DFT results

With optB88-vdW, we obtain for Ti3Si in Cmcm, no. 63 a DOS near EF (about ±0.2 eV) of 0.988 states/eV per atom.
With PET-OMat-S (machine-learned potential), we obtain for SiGeO4 in I-4m2, no. 119 a direction-averaged lattice contribution to the thermal conductivity at 300 K of 27.81 W/(m·K), a κph(300 K) perpendicular to the c axis of 26.09 W/(m·K), a κL,c(300 K) of 31.25 W/(m·K) and a Tr(κL)/3 at 300 K with zero isotopic mass variance of 28.44 W/(m·K).
With r2SCAN, we obtain for Sc2RhZn in Fm-3m a unit-cell parameter a of 6.535 Å, a density of 6.145 g cm⁻³ and an average nearest-neighbour interatomic distance of 2.830 Å.
Calculations on W2Ru3Ir3 in P-6m2, no. 187 with r2SCAN yield a DOS near EF (about ±0.2 eV) of 0.442 states/eV per atom.
With PBEsol, we obtain for Na2NiZnO4 in P2/m, no. 10 (-1.2% uniaxial strain along [100]) (remark: without LO-TO splitting) a highest-frequency Γ mode without LO–TO splitting of 533 1/cm.
With evGW@r2SCAN, we obtain for SrBi2ZrO6 in R3, no. 146 (at 4 GPa) a computed bandgap energy of 4.37 eV.
Calculations on Rh2IrSb in I4/mmm, no. 139 (on the lattice of Rh2CoSb) with r2SCAN yield a lowest zone-center optical phonon frequency (negative if imaginary) of 131.3 1/cm.
With rVV10, we obtain for HfSn4Se10 in P-3m1, no. 164 a heat of formation of -0.49 eV per atom.
With r2SCAN, we obtain for IrPtCu2 in P4mm a ρ0λ within the basal plane of 6.694 10⁻¹⁶ Ω m² and a ρλ figure of merit for c-axis transport of 12.11 10⁻¹⁶ Ω m².
With PET-MAD-S 1.6 (machine-learned potential), we obtain for Cs3NaTe in Pm-3m, no. 221 a lowest zone-center optical phonon frequency (negative if imaginary) of 17.71 1/cm.
Calculations on LuRhF6 in R-3, no. 148 with PBEsol (remark: doubtful) yield a direction-averaged hole mass mh (harmonic mean) of 4.433 m0 and a ν (Hill average) of -0.025.
Calculations on Sr4MnPdO6 in C2/m, no. 12 with r2SCAN yield a DOS near EF (about ±0.4 eV) of 0.134 states/eV per atom, a spin polarization near the Fermi level of -11.43 %, a maximum phonon frequency at Γ (simulation cell) of 607.4 1/cm and a largest atomic spin magnetic moment of 3.085 μB.
With PBEsol, we obtain for Ti8Fe2ZnCd in I4/mmm (+1.5% uniaxial strain along [001]) (remark: without LO-TO splitting) a highest-frequency Γ mode without LO–TO splitting of 337 1/cm.
Calculations on In2Al3As5 in I-4m2, no. 119 (at 3 GPa) with r2SCAN yield an atomic volume of 24.0 Å^3/atom.
With PET-MAD-S 1.6 (machine-learned potential), we obtain for Ta3In in P4/mmm, no. 123 an elastic stiffness constant C44 of 76.18 GPa, a ν (Hill average) of 0.313, a longitudinal wave speed cL in a polycrystal of 3.921 km/s, a polycrystalline transverse sound velocity of 2.046 km/s and a Debye temperature from elastic wave velocities of 256.9 K.
Calculations on La6AsP3Se2 in C2 (+1.6% biaxial strain in the (100) plane) with r2SCAN+SOC yield an atomic volume of 28.8 Å^3/atom.
Calculations on MoPd4 in R-3m, no. 166 (+1.5% biaxial strain in the (0001) plane) with SevenNet-0 (machine-learned potential) (remark: without LO-TO splitting) yield a highest-frequency Γ mode without LO–TO splitting of 248 1/cm.
With HSE06+D3(BJ), we obtain for Hf2ZrSSe5 in P3m1, no. 156 an atomic volume of 23.1 Å^3/atom.
With r2SCAN, we obtain for Zr2CoNi in P2_1/m, no. 11 (at 8 GPa) a computed bandgap energy of 0.00 eV.
Calculations on CaSnP2 in I-42d, no. 122 with HSE06 yield a CBM effective mass of 0.61 m0.
With HLE17, we obtain for Mn2CoAl in F-43m, no. 216 (+0.5% uniaxial strain along [001]) a largest atomic spin magnetic moment of 3.759 μB.
With HISS, we obtain for NaBZrO4 in I-4, no. 82 a computed bandgap energy of 6.71 eV.
With r2SCAN, we obtain for Zn2HfTiO6 in R3, no. 146 a heat of formation of -2.74 eV per atom.
With rVV10, we obtain for ZnN2F2 in C2/m, no. 12 (at 2 GPa) an atomic volume of 13.1 Å^3/atom.